Simulation summary

r²SCAN gives CaLu2Ag2S5 (C2/m) a magnetic moment of 0.0 μB per atom.